Computed values

formula	symmetry	case	method	remark	result
Sb4S3Te3	-	Br substituting for S (5-fold site) in a sheet, 1 in 6	DFT-r2SCAN	doubtful	net spin moment of the cell 0.209 μB; largest spin moment on one atom 0.017 μB
Cd2SSe	P4/mmm	neutral Cd vacancy (next to 2 S and 4 Se), 32-atom cell	DFT-PBE	doubtful	density of states within about 0.4 eV of the Fermi level 0.317 states/eV per atom
HfZrSe4	C2/m	-	PBE+D3(BJ)	-	volume 24.2 Å³ per atom
(100) AsIn3P2 surface	I-4m2	slab thickness = 6.4 Å	PBEsol+D3	-	electron affinity 4.48 eV
N8SiTi5	I-4	neutral interstitial hydrogen, periodic cell with 28 atoms	LAK	-	computed widest gap near the Fermi level 1.468 eV; computed gap between filled and empty levels 0.000 eV
Al2Ga3N6Sc	P3m1	neutral scandium-on-aluminum antisite defect (site 2 of 2), relative to the pure elements, supercell of 36 atoms	PW91	doubtful: it includes the strain energy of another functional's geometry	formation energy -0.12 eV
(100) CaCdF4 surface	Pmmn	slab thickness = 7.8 Å	PBE0@PBE	-	computed band gap 6.68 eV
Se2SnZn	R3m	nanosheet, layer count 1	SevenNet-0+D3(BJ) (machine-learned potential)	-	formation energy -0.35 eV per atom
(101) t-hafnium oxide surface	-	slab thickness = 8.8 Å	DFT-r2SCAN	-	ionization energy 7.08 eV
Al3InO6	R3	-	DFT-PBE	-	computed band gap 3.74 eV
(11-20) SeSn2Te surface	R-3m	slab thickness = 8.7 Å	DFT-PBE	-	electron affinity 3.92 eV
CuInAl4S8	R3m	neutral Cu-on-S antisite (next to 2 Al, 1 Cu and 1 In), 28-atom cell, from the pure elements	PET-OMat-S (machine-learned potential)	-	formation energy 2.79 eV